rhombohedral ordered Sc0.5In0.5N (R-3m, no. 166) by PBE -> mean atomic volume 12 A^3/atom
rhombohedral In6PAs4Sb (R3, no. 146), +0.5% uniaxial strain along [1-100] by MACE-MPA-0 (machine-learned potential) -> strain energy E_s 0.127 meV atom⁻¹, uniaxial stress (tension positive) 0.270 GPa
WO3 (Pm-3m), +1.5% biaxial strain in the (110) plane, other dimensions held by PBEsol (remark: without LO-TO splitting) -> top zone-centre optical mode 542 cm^-1
monoclinic Ir2PdNiGe4 (Pm, no. 6) by PBEsol -> mean atomic volume 15 A^3/atom
InB3N4 (P-43m) by GFN1-xTB (tight binding) -> reciprocal of the direction-averaged inverse hole effective mass 1.076 m_e, G_Hill 123.6 GPa, Hill-averaged Young's modulus 318.2 GPa, elastic tensor component C11 382.3 GPa, elastic tensor component C12 182.7 GPa
cubic Ca3GeO (Pm-3m, no. 221), on the lattice of Ca3PbO by PBEsol (remark: doubtful) -> softest optical mode frequency at q = 0 (negative if unstable) 78.75 cm^-1
PbO, sheet, +6% uniaxial strain in its plane, at right angles to a shortest lattice vector, other dimensions held by HSE06 -> theoretical minimum vertical band gap 3.137 eV
δ-TiN, at 6 GPa by revPBE -> theoretical band gap 0.0 eV; vs experimental value: TiN (rock-salt (B1), Fm-3m) at ambient pressure: band gap 0 eV (a metal, no gap)
beta-quartz SiO2, +0.75% shear strain between [1-100] and [11-20] by PBEsol -> strain energy E_s 0.133 meV atom⁻¹, τ 0.414 GPa
tetragonal LiNaO (P4/nmm, no. 129) by PBEsol -> static dielectric constant 10
InAlB2N4 (P-6m2), on the lattice of GaAlB2N4 by LDA (remark: doubtful) -> N(E) within ~0.2 eV of E_F 0.130 states/eV per atom
monoclinic ordered Sc0.5Al0.5N (C2/m, no. 12), +0.8% biaxial strain in the (010) plane by PBE -> electron effective mass 0.36 m_e
orthorhombic HfSnO4 (Cmmm, no. 65) by rSCAN -> reciprocal of the direction-averaged inverse hole effective mass 1.694 m_e
monoclinic La2TaNbO8 (C2, no. 5), -0.75% biaxial strain in the (100) plane by PBEsol -> strain energy E_s 1.127 meV atom⁻¹, average of the two in-plane principal stresses (tension taken as positive) -1.611 GPa
monoclinic Ga2AlBN4 (Pm, no. 6), on the lattice of In2AlBN4 by LDA (remark: doubtful) -> reciprocal of the direction-averaged inverse hole effective mass 0.426 m_e
In2Al8P5Sb5 (Cm) by PET-OMAD-S (machine-learned potential) -> compression modulus 61 GPa